With r²SCAN+rVV10, we obtain for an Al atom (bonded to 9 Pt of the surface) of the adsorbed product of the step AlMe2* → AlMe* + Me* (earlier: AlMe3 monomer dissociates at its bond to Me) on bare Pt(111) surface (coverage 0.94 × 10¹⁴ cm⁻²) (remark: one Me had left the Al atom beforehand, which the equation doesn't show; the program warned about the relaxation's electronic state; the product may have lower forms) a d_min(Al_ads–Pt_surf) of 2.39 Å, a distance from Al to the farthest surface Pt atom bonded to it of 2.83 Å and a Δz above the uppermost heavy atom of the adsorbate-free surface of -0.1 Å.